Simulation summary

[DFT (r2SCAN)] low-density a-InGaZnO4 (ρ = 5.53 g/cm³), H atom (of a hydroxyl; nearest O at 1.000 and 1.62 Å; its O has Ga at 1.94 Å (which has 4 O), Zn at 1.98 Å (4 O)) at interstitial H (charge -1; as a hydroxyl; nearest metals Ga at 2.3 Å, Zn at 2.4 Å, Zn at 2.7 Å, Ga at 2.8 Å and In at 2.9 Å) (remark: such values missed their lab check, which had only other elements; a learned potential made the glass; metals trap two of the electrons, and in HSE06 such forms are almost never as stable as charge +1): ²H quadrupolar coupling constant (C_Q) = 0.190 MHz, EFG asymmetry parameter η = 0.17